According to PBEsol on HSE06 geometries, W on Ti's site in tetragonal SrTiO3 (space group I4/mcm) (charge +1, spin 1/2, about C1 symmetry, nucleus: Ti with 6 O at 1.89 to 2.00 Å, 3.92 Å from the atom with the most spin) (remark: hardly checked against measurements for such a metal; much of the isotropic part may be the PAW potential's error; some of the distortion may be the host's own; the orbital term is left out, and may be large) has an isotropic hyperfine parameter a for ⁴⁷Ti of 3.81 MHz.
At the HSE06 ΔSCF on r2SCAN+rVV10 geometries level, an N atom (bonded to 2 C and Hf, and to Si of the surface) of intact adsorbed Hf(NMe2)4 on Si0.5Ge0.5(100) with every Si–Ge dimer saturated by OH (on Si) and H (on Ge), adjacent dimers in a row oppositely oriented (0.82 nm⁻² coverage) (remark: its lab check passed, but had no case like this; one random arrangement of the alloy; at best metastable, as a reacted form is lower) shows a N 1s BE (vs. E_vac of the adsorbate-free surface, one-point calibration to experiment) of 403.60 eV.
At the r2SCAN level, Al3Ta (space group I4/mmm) (tI8 D0₂₂, shear loading on (001) toward [110], all other stresses relaxed) shows a length of the most stretched Ta–Al bond at 0% shear strain of 2.861 Å, a length of the most stretched Ta–Al bond at 1.4% shear strain of 2.876 Å, a length of the most stretched Ta–Al bond at 3.5% shear strain of 2.901 Å, a length of the most stretched Ta–Al bond at 7% shear strain of 2.946 Å, a length of the most stretched Ta–Al bond at 10.5% shear strain of 2.995 Å and a length of the most stretched Ta–Al bond at 14% shear strain of 3.049 Å.
According to r2SCAN on HSE06 geometries, Ir on the Zr site (IrZr) in baddeleyite (ZrO2) (charge -2, spin 1/2, about C1 symmetry, nucleus: Zr with 7 O at 2.03 to 2.29 Å, 3.81 Å from the atom with the most spin) (remark: this charge is never the stable one) has a Voronoi spin population of the atom of 0.005 electrons.
At the RPBE level, C diffusing along the (11-24)[1-100] STGB of hcp Ru (remark: the same calculation in r2SCAN missed its lab check) shows an energy penalty for substitutional occupancy by C relative to its most stable state there of 1.12 eV and a relative energy of interstitial C, referenced to the most stable C state there of 0.00 eV.
According to HSE06, the Ti-C pair (TiHf–CO) in baddeleyite-type HfO2 (charge +1, spin 1/2, on the O site with 3 Hf at a mean 2.08 Å, about C1 symmetry, nucleus: Hf with 7 O at 2.02 to 2.34 Å, 3.12 Å from the atom with the most spin) (remark: hardly checked against measurements for such a metal; this charge is never the stable one; the isotropic part lacks core polarization) has a ¹⁷⁷Hf isotropic hyperfine parameter a_iso of 17.7 MHz and an axial part (A∥ − A_iso)/2 of the ¹⁷⁷Hf hyperfine tensor of 2.12 MHz.
At the r2SCAN-D4/SMD//B3LYP-D4 level, the aqueous cleavage of the Zn-O bond of Zn(OH)(H2O)2-OZn(OH)(H2O)2 (a cluster model of an oxide of In, Ga, Zn or Sn, such as IGZO or ITO) by water (helped by NH3) (hydrolytic pathway, 1 M etchant, 3 added explicit waters) (remark: this method missed its lab check; the change with temperature is unreliable; the metal has fewer neighbors than in many solids, so may react far more easily than its film; the metal may hold too few waters; ωB97M-V's barriers on metals are below measured ones; forms with a further bridge, which can be much lower, were left out) shows a log10(k_Eyring/s⁻¹) per bond at 80 °C with 1 mol/L etchant of 4.7.
According to HSE06 on r2SCAN geometries, an O atom (bonded to 2 In and 2 Ga; 3.99 Å from the defect) at an O vacancy with one H 2.9 Å away (charge -1; as H on metal; the missing O was bonded to 2 In, 1 Ga and 1 Zn; the metals nearest to the vacant site are Ga at 1.6 Å, In at 1.9 Å, Zn at 2.3 Å, In at 2.3 Å and Zn at 3.0 Å) in amorphous oxide with a metal composition of In:Ga:Zn = 2:1:1 (remark: such values missed their lab check; a learned potential made the glass; it may ionize in a larger cell; metals trap two of the electrons, and in HSE06 such forms are almost never as stable as charge +1) has a C_Q(¹⁷O) of -3.01 MHz.
According to r2SCAN + dilute-defect thermodynamics, ReAl6 (space group Cmcm) (0.2 atomic percent excess aluminum) (remark: this method missed its lab check on diffusion in compounds; a lower path may exist; may depend on the cell's size) has an effective activation energy for divacancy-mediated diffusion along the c axis at 300 °C (formation + migration) of 3.93 eV.
According to optB88-vdW//rev-vdW-DF2, the reaction Ir(C2H4)2(acac)* → Ir(C2H4)(acac)* + C2H4* on Ir(211) precovered with 5.5 H per nm² (1.82 nm² cell, acac: acetylacetonate) (remark: the same calculation in rev-vdW-DF2 missed its lab check on clean surfaces' barriers; DFT didn't follow the whole path; the clean surface's value is doubtful) has a coverage-induced shift of the transition-state energy from its clean-surface value, both relative to the gas phase of 1.15 eV.
At the r2SCAN level, a Zn atom (neighbours O at 1.96, 1.97, 2.00 and 2.04 Å; nearest metal Zn at 2.68 Å) in amorphous oxide with a metal composition of In:Ga:Zn = 1:3:6 (pristine, quenched model 6) (remark: not checked against measurements; a learned potential made the glass) shows a Zn 1s BE shift (initial state only) vs. mean Zn BE of the defect-free film of -0.06 eV.
According to r2SCAN, the N-Al pair (NO–AlIn) in c-In2O3 (charge +2, C1 symmetry, atom: the defect's N, with 1 O, 1 Al and 1 In as neighbours) has a highest single-atom vibrational wavenumber with all other atoms frozen of 764 1/cm, a single-atom vibrational frequency along the axis of intermediate stiffness with all other atoms frozen of 554 1/cm and a single-atom vibrational frequency in the softest direction with all other atoms frozen of 287 1/cm.
At the PBE0-D3(BJ)/SMD//B3LYP-D4 level, the aqueous cleavage of the Si-H bond of SiH2(CH3)-H (a cluster model of hydrogen-rich SiC or SiCO) by F⁻ (3 added explicit waters, c(etchant) = 1 mol/L, along the associative path) (remark: this method missed its lab check; the change with temperature is unreliable) shows a log10(k_Eyring/s⁻¹) per bond at 80 °C with 1 mol/L etchant of -3.5.
According to HSE06, a silicon dangling bond bonded to three N with B substituted for the silicon atom, near the interface of Si3N4 on the polar faces of GaN (interface 2 between GaN (N face, (000-1)) and amorphous Si3N4, 5.1 Å into the Si3N4) (remark: one site in one model) has a net spin magnetic moment in charge state 0 of 0.00 μB, a nearest-neighbour distance of the B atom (B–N), q = 0 of 1.426 Å and an intrinsic atomic orbital (IAO) partial charge of B in charge state 0 of 0.40 e.
According to RPBE on r2SCAN geometries, one impact of a neutral 25 eV Ar atom on initially bare W(110) after adding 7.1 Cl per nm² (normal-incidence trajectory, lateral offset 1.48 Å from Cl (1.9 Å above top) and 0.57 Å from W (at top), T = 0 K) (remark: not checked against measurements; one trajectory, not a mean) has a net energy change of the relaxed slab plus any departed species at rest, relative to the pristine slab and the free projectile of 1.80 eV.
At the HSE06 level, the Si-Al pair (SiGe–AlGe) in rutile GeO2 (charge 0, spin 1/2, about Cs symmetry, nucleus: O with 1 Si at 1.78 Å and 2 Ge at 1.89 to 1.95 Å, 2.54 Å from the atom with the most spin, mean of 2 alike) shows a Fermi contact hyperfine coupling a_iso of ¹⁷O of -3.21 MHz, a ¹⁷O dipolar hyperfine coupling T (A∥ = a_iso + 2T) of -5.52 MHz, an oxygen-17 quadrupole coupling constant (QCC) of 6.96 MHz, a η_EFG of 0.03, a Voronoi spin population of the atom of 0.028 electrons and a s-projected spin magnetization within the atom's PAW sphere of 0.001 electrons.
According to LAK on r2SCAN geometries, a Ga atom (bonded to 4 O; 3.43 Å from the defect) at an O vacancy holding two H (charge +2; as one H on metal and a hydroxyl; the missing O was bonded to 1 In, 2 Ga and 1 Zn; nearest metals Ga at 1.8 Å, Ga at 2.3 Å, In at 2.4 Å, Zn at 2.8 Å and Ga at 3.4 Å) in amorphous In-Ga-Zn oxide (In:Ga:Zn = 2:3:1) (remark: such values missed their lab check; a learned potential made the glass) has a ⁷¹Ga quadrupolar coupling constant C_Q of -12.7 MHz.
At the r2SCAN+rVV10 on r2SCAN geometries level, an extra Sn atom in amorphous LaAlO3 (charge +2, mean over cells) (remark: not checked against measurements; a learned potential made the glass; a lower path may be missing) shows an energy barrier to migrate 10 Å from the most stable site of 3.10 eV.
According to LAK on r2SCAN geometries, an O atom (bonded to 2 In and 2 Zn; 3.46 Å from the defect) at an O vacancy (charge +2; the missing O was bonded to 5 Zn; nearest metals Zn at 2.0 Å, Zn at 2.1 Å, Zn at 2.1 Å, Zn at 2.5 Å and Zn at 2.5 Å) in amorphous In-Zn oxide (In:Zn = 1:2) (remark: such values missed their lab check; a learned potential made the glass; includes a lasting rearrangement of the glass; the sign means little, as η is near 1) has a C_Q(¹⁷O) of -1.91 MHz.
According to TASK, near-interface oxygen vacancy in a-La2O3/a-SiO2 (2.4 Å from interface 1 in a-La2O3, coordinated by 3 La) (remark: one site in one model; the glass itself may hold the carrier; the same calculation in HSE06 missed its lab check) has a (0/-1) charge transition level above the VBM of amorphous La2O3 of 3.92 eV.
According to rev-vdW-DF2, SiH3I(ads) → SiH2I(ads) + H(ads) on NiSi(010) (Ni/Si termination, b < a < c) (remark: not checked against measurements) has a ΔE_r (each adsorbed species calculated separately) of -0.47 eV.
At the RPBE//r2SCAN+rVV10 level, the etch step (*Si)Si(OH)3 + H(g) → *Si• + SiH(OH)3(g) (H• breaking the last Si-Si back bond) on (111)-oriented silicon in which every top surface atom carries one H atom (in-plane cell area of 1.15 nm²) (remark: not checked against measurements) shows an E_ads of the reactant (negative if bound) of 0.03 eV, an energy of the separated products relative to the separated reactants of -1.47 eV, a reaction energy ΔE_r (free reactants to adsorbed products, desorption excluded) of -1.28 eV and an energy required to desorb the volatile reaction product of -0.19 eV.
According to r2SCAN, a free-standing (100) slab, 0.73 nm thick, of AlPt (space group P213) (6 atomic layers, both surfaces ending in Al/Pt, truncated 0.92 Å above the next Al/Pt layer, ordered top-side O adsorbate layer, 4.2 × 10¹⁴ atoms/cm²) has an adsorbate height h_O measured from the film's topmost atom of 0.78 Å, a shortest O–Al adsorbate–substrate distance of 1.78 Å and a shortest O–Pt adsorbate–substrate distance of 2.13 Å.
According to r2SCAN, an O atom (bonded to 3 In and 1 Zn; 3.57 Å from the defect) at an O vacancy holding one H (charge +1; as H on metal; the missing O was bonded to 2 In and 1 Ga; nearest metals Ga at 1.7 Å, In at 2.4 Å, In at 2.6 Å, In at 3.3 Å and In at 3.6 Å) in amorphous oxide with a metal composition of In:Ga:Zn = 4:1:1 (remark: such values missed their lab check; a learned potential made the glass) has a C_Q(¹⁷O) of -0.75 MHz and a quadrupolar asymmetry of 0.86.
According to LC-ωPBE, a Si dangling bond (backed by two Si and one Ge, a centre of the Pb family) near the interface of SiO2 on Si0.5Ge0.5(001) strained to the silicon lattice (0.9 Å into the Si0.5Ge0.5 from interface 1, total charge 0, reaction: Si• + NH3 → Si-NH2 + H) (remark: one path at one site in one model; the bonds that change differ from those named; the released atom ends up bonded, not free; may include a change elsewhere in the stack; not checked against measurements) has a relative energy of the transition state (zero: separated neutral dangling bond and NH3 gas molecule) of 0.94 eV.
At the CCSD(T)//ωB97X-D3(BJ) level, the abstraction reaction Sn(CH3)4 + Cl → Sn(CH2)(CH3)3 + HCl in the gas phase shows an enthalpy change of the reaction at 298 K of -0.1 kJ/mol.
According to r2SCAN, cubic ZnS (F-43m) with In/(In+Zn) = 1.56% (4.0×10²⁰ cm⁻³) (neutral dopants in a periodic supercell, undoped r2SCAN lattice parameters, without SOC) (remark: not checked against measurements; its carriers are neither clearly free nor bound) has a mean energy of the minority-spin In s level in the conduction band (above the valence band edge) of 3.06 eV, a bottom of the minority-spin In s level in the conduction band (above the valence band edge) of 2.95 eV, a top of the minority-spin In s level in the conduction band (above the valence band edge) of 3.13 eV, a filling of the minority-spin In s level in the conduction band of 0.0 % and a share on In of the minority-spin In s level in the conduction band of 40 %.
According to r2SCAN, anion-doped polar o-Hf0.5Zr0.5O2 with 1.56% of the anion sites occupied by C and 1.56% of the O sites vacant as charge compensation (0 GPa, Hf16Zr16CO62 quasirandom supercell, single configuration) (remark: not checked against measurements) has a one third of the trace of the optical dielectric tensor of 5.01.
According to LC-ωPBE-D3(BJ)/SMD//B3LYP-D4, the aqueous reaction of water with the GaP model cluster Ga(OH)2(H2O)-PH2 that breaks the Ga–P bond (hydrolysis in pure H₂O, 6 explicit waters in addition to the reactants) (remark: this method missed its lab check; in ωB97M-V/SMD it lies below a neighboring minimum, so is no barrier from that side; includes the metal's uptake of water; the metal may hold too few waters) has a Gibbs energy at 25 °C of the second transition state, where the gallium–phosphorus bond breaks, referenced to infinitely separated reactants of -8.0 kJ/mol.
At the rev-vdW-DF2 level, C2H5 adsorbed on Mo(110) precovered with 2.3 acac per nm² (1.75 nm² cell, acac: acetylacetonate) (remark: the layer has a lower arrangement that the search missed) shows a shortest adsorbate-to-substrate C–Mo bond distance of 2.26 Å, a shortest adsorbate-to-substrate H–Mo bond distance of 2.07 Å, a length of the longest C-H bond within the adsorbed species of 1.16 Å and a C–C bond length in the adsorbate of 1.52 Å.
At the RPBE//r2SCAN+rVV10 level, the etch step *Ga + *NH2 + HF(g) + H2O(g) → *Ga-F + H2O(g) + NH3(g) (HF turning NH2 into NH3, with H2O as the proton's relay) on GaN(10-10), with one NH2 on each top Ga and one H on each top N (0.99 nm² cell) (remark: not checked against measurements) shows a ΔE‡ from an intermediate of 0.56 eV, a relative TS energy (separated reactants = 0) of -0.28 eV and a reverse activation barrier measured from an intermediate state of 0.20 eV.
At the optB88-vdW//rev-vdW-DF2 level, the reaction RhCp(CO)2* + O* → Rh(CO)2* + cyclo[CH(O)CHCHCHCH]* on Rh(211) (remark: this method puts whole depositions too far uphill; a bond is so stretched that an adsorbate may be little more than its pieces) shows a ΔE_r (each adsorbed species calculated separately) of 0.71 eV.